Crystal  Symmetry  measured  Functional  Result
orthorhombic beryllium molybdenum oxide (BeMo2O4)  Ima2, no. 46  -  r2SCAN+U  density ρ 6.18 g/cm3; formation energy ΔEcp relative to the most competing phases 115 meV/atom
TiMoSi4  Cccm  -  r2SCAN  density ρ 5.20 g/cm3; atomisation energy per atom 5.24 eV/atom; DOS(EF) 0.484 per eV per atom
trigonal ZnGa3ON3  P3m1, no. 156  -  r2SCAN  density ρ 5.99 g/cm3; formation energy ΔEcp relative to the most competing phases 5 meV/atom; atomisation energy per atom 4.27 eV/atom
tetragonal HfGa intermetallic  P4/mmm, no. 123  -  r2SCAN  density ρ 11.42 g/cm3; formation energy ΔEcp relative to the most competing phases 163 meV/atom; atomisation energy per atom 5.04 eV/atom; DOS(EF) 0.54 per eV per atom
GaGeO2N  C2/m  -  r2SCAN  density ρ 5.89 g/cm3; atomisation energy per atom 4.73 eV/atom
monoclinic hafnium vanadium oxide (HfV2O6)  C2/m, no. 12  -  r2SCAN+U  density ρ 5.10 g/cm3; formation energy ΔEcp relative to the most competing phases 57 meV/atom
orthorhombic radium uranium oxide (RaUO4)  Pbcm, no. 57  -  r2SCAN+U  density ρ 8.62 g/cm3; formation energy ΔEcp relative to the most competing phases -68 meV/atom
NiCr2O7  P21/c  -  r2SCAN+U  density ρ 3.00 g/cm3; formation energy ΔEcp relative to the most competing phases 23 meV/atom
cubic dysprosium lutetium oxide (Dy3LuO6)  Ia-3, no. 206  -  r2SCAN  density ρ 8.61 g/cm3; formation energy ΔEcp relative to the most competing phases 2 meV/atom
monoclinic RbTlEr4Ta2W4O24  C2, no. 5  -  PBE0  density ρ 8.29 g/cm3; formation energy ΔEcp relative to the most competing phases 50 meV/atom
hexagonal Ni3InGeSi  P-6m2, no. 187  -  r2SCAN  density ρ 7.61 g/cm3; formation energy ΔEcp relative to the most competing phases 29 meV/atom; atomisation energy per atom 4.48 eV/atom; DOS(EF) 0.26 per eV per atom
tetragonal Fe3Cu3Zn2 intermetallic  P4/mmm, no. 123  -  r2SCAN  density ρ 8.37 g/cm3; formation energy ΔEcp relative to the most competing phases 61 meV/atom; atomisation energy per atom 3.58 eV/atom; DOS(EF) 0.43 per eV per atom
hexagonal copper(I) aluminate  P6_3/mmc, no. 194  CuAlO2 (rhombohedral, R-3m): density = 5.104 g/cm³ (X-ray)  r2SCAN+U  density ρ 5.12 g/cm3; formation energy ΔEcp relative to the most competing phases -43 meV/atom
monoclinic barium yttrium cobalt oxide (Ba2YCoO5)  P2_1/c, no. 14  -  r2SCAN+U  density ρ 5.59 g/cm3; formation energy ΔEcp relative to the most competing phases 2 meV/atom
rhombohedral lanthanum praseodymium tin oxide (La3PrSn4O14)  R-3m, no. 166  -  r2SCAN  density ρ 6.79 g/cm3; formation energy ΔEcp relative to the most competing phases 0 meV/atom
cubic iridium silicide (Ir2Si)  Fm-3m, no. 225  Ir2Si (Pnma): density = 17.066 g/cm³ (X-ray)  LDA  density ρ 15.91 g/cm3; formation energy ΔEcp relative to the most competing phases 70 meV/atom; DOS(EF) 0.80 per eV per atom
rhombohedral WB6O12  R-3, no. 148  -  r2SCAN  density ρ 3.46 g/cm3; formation energy ΔEcp relative to the most competing phases 60 meV/atom; atomisation energy per atom 6.60 eV/atom
monoclinic PtSi2As2  P2_1/c, no. 14  -  r2SCAN+rVV10  density ρ 7.32 g/cm3; atomisation energy per atom 4.64 eV/atom; DOS(EF) 0.28 per eV per atom
AlHf7N8  P3m1  -  r2SCAN  density ρ 12.47 g/cm3; formation energy ΔEcp relative to the most competing phases 119 meV/atom; atomisation energy per atom 7.17 eV/atom; DOS(EF) 0.28 per eV per atom
NdZn4  Cmcm  -  r2SCAN  density ρ 7.27 g/cm3; formation energy ΔEcp relative to the most competing phases -8 meV/atom; DOS(EF) 0.44 per eV per atom
tetragonal copper gallium telluride (Cu5GaTe4)  I-42m, no. 121  -  r2SCAN+rVV10  density ρ 6.71 g/cm3; formation energy ΔEcp relative to the most competing phases 157 meV/atom; atomisation energy per atom 3.38 eV/atom; DOS(EF) 0.15 per eV per atom
rhombohedral Co3RhSn3Ge3Te6  R-3, no. 148  -  r2SCAN  density ρ 7.34 g/cm3; formation energy ΔEcp relative to the most competing phases 31 meV/atom; atomisation energy per atom 3.64 eV/atom
Cu2BeGeS4  I-42m  -  r2SCAN  density ρ 4.08 g/cm3; formation energy ΔEcp relative to the most competing phases 26 meV/atom; atomisation energy per atom 4.00 eV/atom
cubic trithorium tetranitride  I-43d, no. 220  Th3N4 (Al4C3 type, R-3m): density = 10.54 g/cm³ (298 K, X-ray density, X-ray powder diffraction)  r2SCAN  density ρ 11.20 g/cm3; formation energy ΔEcp relative to the most competing phases 107 meV/atom; atomisation energy per atom 7.02 eV/atom
orthorhombic niobium manganese boride (NbMnB4)  Immm, no. 71  -  r2SCAN  density ρ 5.94 g/cm3; formation energy ΔEcp relative to the most competing phases 68 meV/atom; atomisation energy per atom 6.24 eV/atom; DOS(EF) 0.26 per eV per atom
BeBO3  P21/c  -  r2SCAN  density ρ 2.14 g/cm3; formation energy ΔEcp relative to the most competing phases 199 meV/atom; atomisation energy per atom 6.00 eV/atom
monoclinic calcium bismuth telluride (Ca3Bi2Te6)  P2/m, no. 10  -  r2SCAN+rVV10  density ρ 5.70 g/cm3; formation energy ΔEcp relative to the most competing phases 13 meV/atom
CdO2  Pnnm  -  LDA  density ρ 6.61 g/cm3; formation energy ΔEcp relative to the most competing phases 166 meV/atom
monoclinic Ga3Al6Sb5As4  C2, no. 5  -  r2SCAN+rVV10  density ρ 4.55 g/cm3; formation energy ΔEcp relative to the most competing phases 36 meV/atom; atomisation energy per atom 3.57 eV/atom
SrFe2O4  P21  -  r2SCAN  density ρ 4.26 g/cm3; formation energy ΔEcp relative to the most competing phases 8 meV/atom; atomisation energy per atom 5.37 eV/atom
rhombohedral AgScSeS  R3m, no. 160  -  r2SCAN+rVV10  density ρ 5.38 g/cm3; formation energy ΔEcp relative to the most competing phases 56 meV/atom; atomisation energy per atom 4.62 eV/atom
cubic LiAuAl2 intermetallic  F-43m, no. 216  -  r2SCAN  density ρ 6.98 g/cm3; atomisation energy per atom 3.34 eV/atom; DOS(EF) 0.241 per eV per atom